DFT results

CaSc2Ru (space group P4/mmm) by r2SCAN => absorption of a small sphere in water (400 to 700 nm) 21 μm²/μm³, absorption of a small sphere in water (700 to 1350 nm) 7.3 μm²/μm³
MnAlTeO6 (space group C2/c) by r2SCAN+U => mean spins with what they induce (Mn) 4 μB
KInAl2Cl8 (space group R-3) by r2SCAN+rVV10 => electrons per atom (filled shells, K 3p) 6.0, band centre from the valence band top (filled shells, K 3p) -12.07 eV, electrons per atom (filled shells, In 5s) 2.0, band centre from the valence band top (filled shells, In 5s) -1.35 eV, electrons per atom (filled shells, In 5p) 0.6, electrons per atom (filled shells, Al 3p) 1.5
Li4RhTiO6 (space group C2) by r2SCAN shifted to the HSE06 gap => refractive index at 589 nm (along b) 3.01, refractive index at 589 nm (along a) 1.72, refractive index at 589 nm (perpendicular to the ab plane) 2.37
Na2FeSe2 (space group Ibam) by r2SCAN shifted to the HSE06 gap => computed onset above band gap 0.12 eV, onset of direct absorption at 10 per μm 2.28 eV, direct absorption at 589 nm 0.00 per μm, efficiency of an ideal solar cell 0.5 μm thick by direct absorption 17.9 %
YGaS3 (space group Ama2) by r2SCAN+rVV10 (remark: elastically unstable) => elastic constant (C44) -6.4 GPa, elastic constant (C55) 29.0 GPa, elastic constant (C66) 13.6 GPa
Ra2YRuO6 (space group Fm-3m) by r2SCAN => electron density of states mass 1.3 m_e, effective density of conduction states at 300 K 3.6e+19 per cm³, distance to the next conduction band of its spin 0.48 eV, hole mass 3.2 m_e, hole density of states mass 3.8 m_e, effective density of valence states at 300 K 1.9e+20 per cm³
Sc2InS4 (space group Fd-3m) by r2SCAN => bulk modulus 58 GPa